Computed values

two-atom system of uncharged Li and Xe in free space, state: lowest found, energy reference: free atoms
functional: scalar-relativistic CCSD(T)
remark: not checked against measurements
pair potential V(r) at r = 1 Å: 46.63 eV
pair potential V(r) at r = 1.1 Å: 33.58 eV
pair potential V(r) at r = 1.2 Å: 24.38 eV
pair potential V(r) at r = 1.3 Å: 17.67 eV
pair potential V(r) at r = 1.4 Å: 12.73 eV
pair potential V(r) at r = 1.5 Å: 9.107 eV

two-atom system of uncharged Li and Ga in free space, state: lowest found, energy reference: free atoms
functional: scalar-relativistic MP2
remark: not checked against measurements
pair potential V(r) at r = 1.3 Å: 6.881 eV
pair potential V(r) at r = 1.4 Å: 4.833 eV
pair potential V(r) at r = 1.5 Å: 3.339 eV
pair potential V(r) at r = 1.6 Å: 2.250 eV
pair potential V(r) at r = 1.8 Å: 0.912 eV
pair potential V(r) at r = 2 Å: 0.092 eV

two-atom system of uncharged Be and Zr in free space, state: lowest found, energy reference: free atoms
functional: scalar-relativistic r2SCAN
remark: not checked against measurements; r2SCAN's free Zr atom has a configuration that isn't the lowest in CCSD(T)
pair potential V(r) at r = 0.7 Å: 137.7 eV
pair potential V(r) at r = 0.8 Å: 87.04 eV
pair potential V(r) at r = 0.9 Å: 54.86 eV
pair potential V(r) at r = 1 Å: 34.39 eV
pair potential V(r) at r = 1.1 Å: 21.60 eV
pair potential V(r) at r = 1.2 Å: 13.76 eV

two-atom system of uncharged C and Os in free space, state: lowest found, energy reference: free atoms
functional: scalar-relativistic CCSD(T)
remark: not checked against measurements; less sure, as one determinant describes the pair poorly
pair potential V(r) at r = 0.7 Å: 217.4 eV

two-atom system of uncharged Ni and Hf in free space, state: lowest found, energy reference: free atoms
functional: scalar-relativistic LDA
remark: not checked against measurements
pair potential V(r) at r = 0.7 Å: 691.9 eV
pair potential V(r) at r = 0.8 Å: 381.2 eV
pair potential V(r) at r = 0.9 Å: 217.2 eV

two-atom system of uncharged Pd and Hf in free space, state: lowest found, energy reference: free atoms
functional: scalar-relativistic Hartree-Fock
remark: not checked against measurements
pair potential V(r) at r = 0.35 Å: 10956.6 eV
pair potential V(r) at r = 0.4 Å: 7483.5 eV
pair potential V(r) at r = 0.45 Å: 5189.2 eV
pair potential V(r) at r = 0.5 Å: 3641.7 eV
pair potential V(r) at r = 0.6 Å: 1936.9 eV
pair potential V(r) at r = 0.7 Å: 1100.4 eV

two-atom system of uncharged Cl and Re in free space, state: lowest found, energy reference: free atoms
functional: scalar-relativistic Hartree-Fock
remark: not checked against measurements; lacks spin-orbit coupling, which matters here
pair potential V(r) at r = 1.6 Å: 9.122 eV
pair potential V(r) at r = 1.8 Å: 2.289 eV
pair potential V(r) at r = 2 Å: -1.134 eV

an isolated pair of neutral H atoms, lowest electronic state found, relative to the separate atoms
functional: scalar-relativistic MP2
remark: not checked against measurements
pair potential V(r) at r = 0.25 Å: 15.62 eV
pair potential V(r) at r = 0.3 Å: 8.370 eV
pair potential V(r) at r = 0.35 Å: 3.758 eV
pair potential V(r) at r = 0.4 Å: 0.736 eV
pair potential V(r) at r = 0.45 Å: -1.270 eV
pair potential V(r) at r = 0.5 Å: -2.600 eV